Simulation summary

[r2SCAN+D4] CuAu-ordered Ga₀.₅Al₀.₅As (P-4m2, no. 115): volume = 22.6 Å^3/atom